the gas-phase dissociative ionization e⁻ + GeOBr → GeO⁺ + Br + 2 e⁻
functional: CCSD(T)//ωB97X-D3(BJ)
remark: not checked against measurements
thermochemical threshold Eth(0 K): 11.79 eV

an isolated pair of neutral In and Hg atoms, lowest electronic state found, head-on collision, by centre-of-mass energy
functional: scalar-relativistic PBE0
remark: not checked against measurements
turning-point distance for a collision energy of 1 eV: 2.303 Å
turning-point distance for a collision energy of 3 eV: 2.096 Å
turning-point distance for a collision energy of 10 eV: 1.829 Å
turning-point distance for a collision energy of 30 eV: 1.571 Å
turning-point distance for a collision energy of 100 eV: 1.283 Å
turning-point distance for a collision energy of 300 eV: 1.022 Å

Ge(100)-(2×1):H,OH (one of each per dimer, OH at the same end of every dimer in a row), band of the bend of OH bonded to Ge and Hf (the higher in wavenumber of 2 such; one mode per cell) at the reacting site after the step O-H* + HfCl4 → O-HfCl3* + HCl, lateral cell size 1.3 nm²
functional: PBEsol
remark: not checked against measurements; the product may have lower forms
out-of-plane IR intensity per cell: 83 km/mol

Si-doped wurtzite Al0.75Sc0.25N with Si on 6.25% of cation sites and charge-compensating vacancies on 2.08% of cation sites, (0001) film, biaxial strain ε = 0%, one Al32Sc12Si3N48 quasirandom cell, no domain walls
functional: PBEsol
remark: not checked against measurements
C11: 304 GPa
C12: 141 GPa
C13: 117 GPa
C33: 216 GPa
C44: 93 GPa